Simulation summary

| compound | symmetry | case | functional | remark | surface formation energy [J m⁻²] |
|---|---|---|---|---|---|
| MnFe<sub>2</sub>Pt | #139 | (100) slab, 5.4 Å thick film | PBEsol | not the ground state | 2.4 |
| Ta<sub>2</sub>W<sub>3</sub>Mo<sub>4</sub> | #164 | (11-20) slab, 4.5 Å thick film | r2SCAN | - | 3.1 |
| Sc<sub>5</sub>Al<sub>3</sub> | #123 | (110) slab, 11.0 Å thick film | HSE06 | doubtful: it includes the strain energy of another functional's geometry | 1.3 |
| AgAuTe | C2/m | (001) surface, 5.6 Å film | PET-OMat-S (machine-learned potential) | - | 0.2 |